Within HISS, the Mg-Li pair (Mg_{Si}–Li_{i}) in alpha-quartz SiO2 (N↑ − N↓ equivalent to 2 μB at q = +1 and 1 μB at q = 0) (remark: the spin is unsure; from an extrapolated curve; such barriers missed their lab check, and real ones can be far lower) is found to have a classical capture barrier from the configuration-coordinate curves (hole capture at charge 0) of 0.02 eV.
An O atom (bonded to 1 Ga and 2 Zn; 3.42 Å from the defect) at an O vacancy holding two H (charge +2; as one H on metal and a hydroxyl; the missing O was bonded to 2 Ga and 1 Zn; nearest metals Zn at 1.7 Å, Ga at 1.8 Å, Ga at 3.0 Å, Ga at 3.1 Å and Ga at 3.6 Å) in amorphous Ga-Zn oxide (Ga:Zn = 1:1) was studied in r²SCAN (remark: such values missed their lab check; a learned potential made the glass; includes a lasting rearrangement of the glass), where its quadrupole coupling C_Q of ¹⁷O equals 4.37 MHz and its field-gradient asymmetry η equals 0.51.
A C atom (in C6H18N3Zr; bonded to 3 H and C; one of 2 alike) of the adsorbed product of the step N-Zr(NEtMe)3* + NH3 → N-Zr(NH2)(NEtMe)2* + HNEtMe (earlier: Zr(NEtMe)4 binds at N-H and loses NEtMe as HNEtMe) on β-Si3N4(0001) with 6.0 NH2 and 6.0 NH per nm² (coverage 0.67 per nm²) was studied in PBEsol ΔSCF on r2SCAN+rVV10 geometries (remark: its lab check passed, but had no case like this; the product may have lower forms), where its core-level C 1s binding energy (from the vacuum level of the adsorbate-free surface, calibrated to one measured line) equals 288.68 eV.
Nb cluster with 6 atoms on Ir(111) (prior to any reaction with the substrate) was studied in RPBE (remark: the same calculation in r2SCAN+rVV10 missed its lab check), where its energy of the heaped or upright form less the flat-lying form equals 0.99 eV.
Within r2SCAN-D4//ωB97X-D3(BJ), the gas-phase dissociative ionization e⁻ + V(NMe2)2 → V(NMe2) + NMe2⁺ (rearranged) + 2 e⁻ (remark: not checked against measurements) is found to have a thermochemical threshold energy at 0 K of 9.11 eV.
Within rev-vdW-DF2, the surface reaction SiH2I2(a) → SiH2I(a) + I(a) on the Si termination of tetragonal WSi2(112) in the presence of 5.6 preadsorbed I atoms per nm² (simulation cell of 1.24 nm² in the surface plane) (remark: this method missed its lab check on clean surfaces' barriers; the surface itself rearranges; the layer has a lower arrangement that the search missed; the layer rearranges into a higher form than its reference, and a lower one may exist; may include a further rebuilding of the surface) is found to have an activation barrier from the adsorbed reactant of 1.70 eV.
A surface O atom (bonded to 2 Zn, and to Ga of the adsorbate; 0.2 Å above the adsorbate-free surface's top heavy atom) beside the adsorbed product of the step O-H* + GaCl3 → O-GaCl2* + HCl on hydroxylated wurtzite ZnO(0001) (5.6 bridging OH/nm²) (surface coverage 0.92 nm⁻²) was studied in r2SCAN ΔSCF on r2SCAN+rVV10 geometries (remark: its lab check passed, but had no case like this; the slab has an unscreened polarization field; the product may have lower forms), where its final-state (screening) part of the O 1s shift (relative to the substrate's own line) equals 0.20 eV.
Within rev-vdW-DF2 with spin-orbit coupling, GaSe multilayer (N = 4) with stacking sequence (AbbA)(BccB)(AbbA)(BaaB) (stacking order: bottom → top, anions: uppercase) (remark: not checked against measurements) is found to have a mean electrostatic potential at layer 2's atoms minus layer 1's (from the bottom) of -13.3 mV, a mean electrostatic potential at layer 3's atoms minus layer 2's (from the bottom) of 25.8 mV and a mean electrostatic potential at layer 4's atoms minus layer 3's (from the bottom) of -12.8 mV.
interstitial H in amorphous In-Ga-Sn-Zn oxide (In:Ga:Sn:Zn = 2:1:1:2) (mean over samples) was studied in r²SCAN (remark: a learned potential made the glass; the activation energy is too high, to judge by measurements on In-Ga-Zn oxides), where its long-range migration barrier from the deepest site (charge +1) equals 1.30 eV.
The reaction Si-CH3 + H2S → Si-SH + CH4 of one molecule with one Si-CH3 bond in porous OSG (SiCOH) with CH3/Si = 2/3 (Si27C18O45H54 cell) (mean value for 3 representative bonds) was studied in PBE0-D3(BJ) on r2SCAN+rVV10 geometries (remark: barely checked against measurements; the glass is a bond-switching model; probably about 0.2 eV too low, to judge by coupled cluster on molecules), where its transition-state energy (relative to the free gas and the empty glass) equals 2.26 eV and its activation barrier (from the molecule's lowest state beside the bond) equals 2.64 eV.
Within binary-encounter-Bethe (BEB) theory on G0W0 levels//ωB97X-D3(BJ), gaseous Rh(O)H (name: hydridooxorhodium) (remark: not checked against measurements) is found to have a total electron-impact ionization cross section at 70 eV of 8.17 Å², a total electron-impact ionization cross section at 100 eV of 8.14 Å², a total electron-impact ionization cross section at 200 eV of 6.80 Å², a total electron-impact ionization cross section at 500 eV of 4.19 Å² and a total electron-impact ionization cross section at 1000 eV of 2.59 Å².
Within GGA-PBEsol, Sn_5 on Ru(0001) with every fcc hollow filled by H (lowest total energy among the structures sampled, no cluster-surface reaction) (remark: the same calculation in r2SCAN+rVV10 missed its lab check; the program warned about an electronic state) is found to have a binding energy per atom against free atoms (positive if bound) of 3.82 eV.
Within RPBE ΔSCF on r2SCAN+rVV10 geometries, a Hf atom (bonded to O, H and 11 C, and to Mo of the surface) of intact adsorbed Hf(MeCp)2Me(OMe) on bare Mo(110) (coverage 0.65 per nm²) (remark: not checked against measurements; partly dissociated, with a bond stretched by over 18%; at best metastable, as a reacted form is lower; less sure for a transition metal in a compound) is found to have a core-level Hf 4f7/2 binding-energy shift (relative to Hf bonded to O and 11 C in gaseous Hf(MeCp)2Me(OMe), after adding the adsorbate-free surface's work function) of 0.02 eV.
The N-S pair (NAs–SAs) in zinc-blende GaAs (F-43m) (charge 0, spin 1/2, about Cs symmetry, nucleus: N with 4 Ga at 2.04 to 2.08 Å, part of the defect, 2.08 Å from the atom with the most spin) was studied in r2SCAN on HSE06 geometries (remark: this charge is never the stable one; probably depends on the cell's size; in a test radical the isotropic part was over 25% off the all-electron value), where its isotropic ¹⁴N hyperfine coupling a equals 113 MHz and its axial ¹⁴N hyperfine coupling b (A∥ = a + 2b) equals 2.00 MHz.
Within LAK on r2SCAN geometries, an O atom (bonded to 1 In and 2 Ga; 2.61 Å from the defect) at an O vacancy with one H 3.9 Å away (charge -1; as H on metal; the missing O was bonded to 1 In, 2 Ga and 1 Zn; the metals nearest to the vacant site are Ga at 1.8 Å, In at 2.0 Å, In at 2.2 Å, Zn at 2.5 Å and In at 3.2 Å) in amorphous mixed oxide of indium, gallium and zinc in the atomic proportions 1:2:1 (remark: such values missed their lab check; a learned potential made the glass; the structure isn't a minimum in HSE06; metals trap two of the electrons, and in HSE06 such forms are almost never as stable as charge +1) is found to have a quadrupole coupling C_Q of ¹⁷O of 5.90 MHz.
the reaction Co(cyclo[C(CHCH3)CHCHCHCH])(EtCp)* → Co(EtCp)* + cyclo[C(CHCH3)CHCHCHCH]* on Co(0001) was studied in RPBE//rev-vdW-DF2 (remark: an adsorbate's ring lies on the surface, and has nearly left its metal), where its activation barrier from the adsorbed reactant equals 1.06 eV.
Substitutional Si on the In site (SiIn) in CuAu-type In0.5Ga0.5As (In and Ga in alternate (001) planes (the real alloy is mostly random), charge +1, D2d symmetry, local vibrational mode: the 2nd highest of 2, 2-fold degenerate) was studied in RPBE at r2SCAN's lattice, where its harmonic wavenumber (64-site cell, one k-point) equals 356 cm-1.
Within r²SCAN, an O atom (bonded to 2 In and 2 Zn; 3.07 Å from the defect) at an O vacancy holding one H (charge -1; as H on metal; the missing O was bonded to 1 Ga and 3 Zn; nearest metals Zn at 1.7 Å, Ga at 2.1 Å, Zn at 2.5 Å, Zn at 2.8 Å and In at 2.8 Å) in amorphous mixed oxide of indium, gallium and zinc in the atomic proportions 2:1:2 (remark: such values missed their lab check; a learned potential made the glass; it may ionize in a larger cell; metals trap two of the electrons, and in HSE06 such forms are almost never as stable as charge +1) is found to have a quadrupole coupling C_Q of ¹⁷O of 3.69 MHz and a field-gradient asymmetry η of 0.57.
An In atom (neighbours O at 2.13, 2.16, 2.18, 2.23 and 2.26 Å; H at 1.96 Å; nearest metal Zn at 3.08 Å; 1.96 Å from the defect) at an O vacancy holding two H (charge 0; as two H on metals; the missing O was bonded to 3 In and 1 Zn; nearest metals In at 2.0 Å, In at 2.1 Å, Zn at 2.5 Å, In at 2.6 Å and Zn at 3.2 Å) in amorphous mixed oxide of indium, gallium and zinc in the atomic proportions 2:1:3 was studied in LAK on r2SCAN geometries (remark: such values missed their lab check, which had only other elements; a learned potential made the glass), where its quadrupole coupling C_Q of ¹¹⁵In equals 114 MHz and its field-gradient asymmetry η equals 0.78.
an individual In adatom at the Au(111) B-step with triangular microfacets was studied in RPBE (remark: the same calculation in r2SCAN+rVV10 missed its lab check on barriers), where its hopping barrier on the upper terrace equals 0.050 eV, its hopping barrier along the step's foot equals 0.081 eV, its barrier for descending the step by a hop, from its upper edge equals 0.131 eV, its Ehrlich-Schwoebel barrier by a hop (descent saddle less terrace saddle) equals 0.085 eV, its barrier for descending the step by exchange, from its upper edge equals 0.222 eV and its Ehrlich-Schwoebel barrier by exchange (descent saddle less terrace saddle) equals 0.176 eV.
Within HSE06 on r2SCAN geometries, an O atom (bonded to 1 In and 2 Ga; 2.38 Å from the defect) at an O vacancy with one H 2.9 Å away (charge -1; as H on metal; the missing O was bonded to 4 Ga; the metals nearest to the vacant site are Ga at 1.4 Å, Ga at 1.5 Å, Ga at 2.4 Å, Ga at 3.5 Å and Ga at 3.8 Å) in a-InGaO (In:Ga = 1:5) (remark: such values missed their lab check; a learned potential made the glass; metals trap two of the electrons, and in HSE06 such forms are almost never as stable as charge +1) is found to have a quadrupole coupling C_Q of ¹⁷O of 5.13 MHz.
a single adsorbed gold atom on (111)-oriented aluminum strained 1.5% in biaxial tension was studied in transition-state theory on PBEsol with r2SCAN+rVV10's prefactor (remark: not checked against measurements; the prefactor is assumed, and may be tenfold off), where its rate per path of exchange with a surface atom (25 °C) equals 27000 s⁻¹, its rate per path of exchange with a surface atom (100 °C) equals 970000 s⁻¹, its rate per path of exchange with a surface atom (250 °C) equals 5.7e+07 s⁻¹ and its rate per path of exchange with a surface atom (400 °C) equals 5.5e+08 s⁻¹.
Within CCSD(T)//ωB97X-D3(BJ), gaseous GaMe2(nBu) (name: butyldimethylgallium) is found to have a vertical ionization energy of 9.03 eV.
Within DD-r2SCAN, substitutional Sb on the Cd site (SbCd) in zinc-blende CdTe (F-43m) (N↑ − N↓ equivalent to 0 μB at q = +1 and 1 μB at q = 0) (remark: one vibration describes it poorly; from an extrapolated curve; such values missed their lab check) is found to have a Huang Rhys factor (charge 0, from the geometry of charge +1) of 120.
Within r²SCAN, MgZnO2 (Pmc21) with Mo on 6.25% of the Zn sites (1.3×10²¹ cm⁻³) (ordered alloy, periodic array of neutral dopants, at the undoped r2SCAN lattice, site symmetry 1, no spin-orbit coupling) (remark: not checked against measurements; another form is close in energy, and other methods may prefer it; dopant states pin the Fermi level, so the carrier count is an estimate) is found to have a magnetic moment per dopant of 3.93 μB, a magnetic moment on Mo of 2.74 μB and a magnetic moment on Mo's neighbors of 0.29 μB.
Within LAK ΔSCF on r2SCAN geometries, a Ga atom (neighbours O at 1.82, 1.83, 1.84 and 1.93 Å; nearest metal Ga at 3.05 Å; 2.35 Å from the defect) at an O vacancy (charge +2; the missing O was bonded to 2 Ga and 1 Zn; nearest metals Ga at 1.6 Å, Ga at 2.4 Å, Zn at 2.8 Å, Ga at 3.4 Å and Ga at 3.6 Å) in a-GaZnO (Ga:Zn = 5:1) (remark: not checked against measurements; a learned potential made the glass; without the cell's charged background, about 0.2 eV higher per unit of positive charge) is found to have a core-level Ga 2p binding-energy shift (relative to its element's mean in the defect-free film) of 0.27 eV.
Within HSE06, the C-Ca pair (CN–CaAl) in 2H-AlN (charge -1, spin 1/2, about C3v symmetry, nucleus: Al with 3 N at 1.89 to 1.90 Å and 1 C at 1.92 Å, 1.92 Å from the atom with the most spin, mean of 3 alike) is found to have a quadrupole coupling eQVzz/h of ²⁷Al of -6.02 MHz, a field-gradient asymmetry η of 0.42, a net spin on the atom (in its Voronoi cell) of 0.008 electrons, a net s spin on the atom (in its PAW sphere) of -0.004 electrons, a net p spin on the atom (in its PAW sphere) of -0.004 electrons and a net d spin on the atom (in its PAW sphere) of 0.006 electrons.
An O atom (bonded to 2 In and 1 Zn; 3.02 Å from the defect) at an O vacancy (charge +2; the missing O was bonded to 2 In and 2 Zn; nearest metals Zn at 2.2 Å, In at 2.5 Å, In at 2.6 Å, Zn at 2.7 Å and Zn at 3.1 Å) in a-InZnO (In:Zn = 1:2) was studied in LAK on r2SCAN geometries (remark: such values missed their lab check; a learned potential made the glass), where its quadrupole coupling C_Q of ¹⁷O equals 3.97 MHz.
Within r²SCAN, the N-O pair (N_{Si}–O_{i}) in diamond cubic Si (Fd-3m) (N↑ − N↓ equivalent to 1 μB at q = 0 and 0 μB at q = -1) (remark: such barriers missed their lab check, and real ones can be far lower) is found to have a classical capture barrier from the configuration-coordinate curves (electron capture at charge 0) of 0.02 eV, a Marcus capture barrier (electron capture at charge 0) of 0.03 eV and a Marcus capture barrier (hole capture at charge -1) of 0.39 eV.
tungsten on the gallium site near the interface of a-Al2O3 on a-InGa3Zn2O8 (a-InGa3Zn2O8 side, 0.6 Å from interface 1, site with 4 O nearest neighbors) was studied in HSE06 (remark: one site in one model; one charge is only metastable; the glass itself may hold the carrier; includes a wider rearrangement of the stack; a lower state of another sort isn't counted; not converged with the cell's size; includes rebonding), where its vertical level above valence band of amorphous InGa3Zn2O8 (charge +2 to +3) equals 1.72 eV, its relaxation energy after the vertical transition (charge +2 to +3) equals 1.79 eV and its mass-weighted displacement ΔQ between the charge states (+3/+2) equals 7.3 amu^½ Å.
An ordered monolayer of the thiol C6H5F9S (R-SH → RS* + ½ H2, R = 1H,1H,2H,2H-perfluorohexyl) on pristine Ta(110) (1-molecule cell, 2.61 molecules/nm²) was studied in optB88-vdW on rev-vdW-DF2 geometries (remark: not checked against measurements), where its reaction energy per molecule (from the uncoated surface and the gas, negative if favourable) equals -3.47 eV.
Substitutional Al on the Hf site (AlHf) in ordered Hf0.5Zr0.5O2 (Pc) (N↑ − N↓ equivalent to 2 μB at q = +1 and 1 μB at q = 0) was studied in HSE06 (remark: the same atoms are lower as another defect; such values missed their lab check), where its effective phonon energy (charge +1, along the +1/0 configuration coordinate) equals 26 meV, its relaxation energy (charge 0, from the geometry of charge +1) equals 1.54 eV, its Huang Rhys factor (charge 0, from the geometry of charge +1) equals 42, its effective phonon energy (charge 0, along the +1/0 configuration coordinate) equals 33 meV and its emission width at 0 K (electron capture at charge +1) equals 0.49 eV.